Crystal, System, Method, Remark, "log10 of the site-normalised net rate (s⁻¹) at 150 °C, parallel reactions not considered", "log10 of the site-normalised net rate (s⁻¹) at 250 °C, parallel reactions not considered", "log10 of the site-normalised net rate (s⁻¹) at 350 °C, parallel reactions not considered"
amorphous SiO2 with 4.1 OH per nm², "reaction [C3H8Si]H* + RuO4 → [C3H8Si]ORuO2(OH)* at a full inhibitor layer of (dimethylamino)trimethylsilane (bound by SiMe3(NMe2) + H* → SiC3H9* + C2H7N; 2.8 per nm²), 1.45 nm² cell, gas at 10 Pa", transition-state theory on optB88-vdW//r²SCAN+rVV10, "not checked against measurements; an unconfirmed saddle; one patch of a glass that a learned potential made; the product can fall back, so it assumes a further step that takes 1 s; the slab has a lower form; with estimated vibrations", -8.5, -7.3, -7.9
clean (0001) surface of ruthenium, "reaction [C2H5S]* + Ru(tmm)(CO)3 → [C2H5S]Ru(tmm)(CO)2* + CO (Ru(tmm)(CO)3 = tricarbonyl(trimethylenemethane)ruthenium) at a full inhibitor layer of ethanethiol (bound by EtSH → C2H5S* + ½ H2; 6.3 per nm²), less one molecule per cell,, 1.57 nm² cell, gas at 10 Pa", transition-state theory on r²SCAN+rVV10, "not checked against measurements; from a constrained structure, not a true saddle; other bonds change too; the final products' energy is unknown; the top may be a constrained point on the way into the layer; with estimated vibrations", -27.7, -22.7, -19.2